First-principles data

Task: estimate the r²SCAN+rVV10 result for Cmcm InI(111) on I-42d CuGaSe2(110).
Answer: ideal work of separation (W_sep) 0.466 J m-2, closest atomic contact across the interface 2.67 Å and interface dipole Δ -0.435 eV

Task: estimate the r²SCAN result for CsScHf3Zr8N16 (No. 166).
Answer: driving force (−ΔE) for reaction with solid copper 0.00 eV per Cu atom and first-step mass gain due to Cu uptake 0.0 %

Task: estimate the r²SCAN+rVV10 result for BaTe(100) (Fm-3m) with a HfTe2(0001) (P-3m1) overlayer (remark: this method failed a lab check: work of separation).
Answer: ideal work of separation (W_sep) 0.341 J m-2

Task: estimate the r²SCAN+rVV10 result for Mg2Ge(111) (Fm-3m) with a CaF2(111) (Fm-3m) overlayer.
Answer: ideal work of separation (W_sep) 0.515 J m-2, closest atomic contact across the interface 2.04 Å and interface dipole Δ -1.01 eV

Q: What does r²SCAN+rVV10 give for ordered In0.25Al0.75N (No. 121)?
A: The shear modulus is 107 GPa and the Young's modulus E is 271 GPa.

Q: What does r²SCAN with HSE06 band edges give for Si(111) contacted by Zr?
A: The φ_Bn is 0.360 eV and the φ_Bp is 0.759 eV.
Measurements on Zr on Si find a Schottky barrier for electrons of 0.55 eV (n-type) and a Schottky barrier for holes of 0.55 eV ((111) face, p-type, polycrystalline contact, photoresponse).

Task: estimate the r²SCAN+U result for LiFeSi2O6 (No. 78).
Answer: lattice-mismatch strain for the best symmetry-conserving match to an α-Al2O3(0001) substrate 0.20 %, minimal coincident interface area (MCIA) with sapphire(0001) within 2% strain 59 Å², lattice mismatch strain with Si(001) for the best simple match that retains symmetry 0.2 % and lattice-mismatch strain for the best simple fit to an α-Al2O3(0001) substrate 0.20 %

Q: What does r²SCAN+rVV10 give for Na(110) on top of C-terminated MoC(0001) (tungsten carbide structure)?
A: The separation work is 2.08 J m-2, the adhesion work (no more than twice the surface energy of the metal) is 0.526 J m-2, the equilibrium wetting angle θ_eq is 0 degrees and the interlayer distance at the interface is 1.80 Å.

Task: estimate the r²SCAN+rVV10 result for Cr(110) on TaN-ended TaN(0001) (ε-TaN structure).
Answer: separation work 3.56 J m-2, adhesion work (no more than twice the surface energy of the metal) 3.56 J m-2, equilibrium wetting angle θ_eq 82.2 degrees and interlayer distance at the interface 1.74 Å

Task: estimate the r²SCAN+rVV10 with HSE06 band edges result for an Au(111) (Fm-3m)/CaSb2O6(11-20) (P-31m) stack (remark: this method failed a lab check: a barrier's change between two metals on one substrate).
Answer: φ_Bn 1.94 eV and φ_Bp 2.86 eV

Task: estimate the r²SCAN result for Zn2GaTaN4 (Pmn21).
Answer: net magnetization 0.00 μ_B/atom

Q: What does r²SCAN+rVV10 give for SiC(110) (F-43m) with a Cr(110) (Im-3m) overlayer (remark: this method failed a lab check: work of separation)?
A: The ideal work of separation (W_sep) is 4.58 J m-2.